DFT results

At the rev-vdW-DF2 level, the band of the bend of OH bonded to two Hf (the 3rd highest in wavenumber of 4 such; one mode per cell) at the reacting site before the step (O)2HfCl2* + H2O → (O)2HfCl(OH)* + HCl (earlier: HfCl4 binds at O-H and loses Cl as HCl, then the grafted group loses Cl as HCl to another O-H) on hydroxylated (-111) surface of monoclinic HfO2 with 2.3 terminal OH/nm² and 2.3 bridging OH/nm² (1.3 nm² surface cell) (remark: not checked against measurements) shows a per-cell infrared absorption intensity for light polarized normal to the surface of 18 km/mol.
At the PBEsol level, the band of the rock of CH3 bonded to In (mixed with the motion of the slab's own bonds; 4 modes per cell) at the reacting site after the step O-H* + InMe3 → O-InMe2* + CH4 on SiO2(101) (α-cristobalite, 4.9 single silanols/nm²) (1.6 nm² surface cell) (remark: not checked against measurements; the product may have lower forms; less sure, as it couples to atoms that were held) shows a per-cell infrared absorption intensity for light polarized normal to the surface of 79 km/mol.
At the rev-vdW-DF2 level, the band of the antisymmetric N-H stretch of NH2 bonded to Si (4 modes per cell) at the reacting site before the step N-H* + MoO2Cl2 → N-MoO2Cl* + HCl on NH2/H-terminated Si(100)-(2×1) (one of each per dimer, all NH2 on the same side of the dimer row) (1.2 nm² surface cell) (remark: not checked against measurements) shows a per-cell infrared absorption intensity for light polarized normal to the surface of 3.0 km/mol.
At the r²SCAN+rVV10 level, the band of the scissor of NH2 bonded to Si (3 modes per cell) at the reacting site before the step N-H* + HfCp(NMe2)3 → N-Hf(C5H5)(NMe2)2* + HNMe2 on β-Si3N4(0001) covered with NH2 (6.0 nm⁻²) and NH (6.0 nm⁻²) (1.5 nm² surface cell) (remark: not checked against measurements) shows a per-cell infrared absorption intensity for light polarized normal to the surface of 92 km/mol.
At the r²SCAN+rVV10 level, the band of the symmetric C-H stretch of CH3 bonded to C (one mode per cell) at the reacting site before the step Et* + H* → C2H6 (earlier: C2H6 dissociates at a bond to H) on bare (0001)-oriented Ru (1.0 nm² surface cell) (remark: not checked against measurements) shows a per-cell infrared absorption intensity for light polarized normal to the surface of 5.3 km/mol.
At the PBEsol level, the band of the bend of OH bonded to Al (mixed with the Al-O stretch of OH bonded to Al; 6 modes per cell) on (OH + H)/AlN(10-10) at full coverage (one OH atop each surface Al, one H atop each surface N) (0.9 nm² surface cell) (remark: not checked against measurements) shows a per-cell infrared absorption intensity for light polarized normal to the surface of 130 km/mol.
According to PBEsol, the band of the antisymmetric C-H stretch of CH3 bonded to N (the lower in wavenumber of 2 such; 2 modes per cell) at the reacting site after the step O-H* + SiMe2(NMe2)2 → O-SiMe2(NMe2)* + HNMe2 on hydroxylated (0001) surface of α-Al2O3 at a bridging OH coverage of 15.3 nm⁻² (1.4 nm² surface cell) (remark: not checked against measurements; the product may have lower forms; rough, from few k-points) has an in-plane IR intensity per cell (x + y) of 86 km/mol.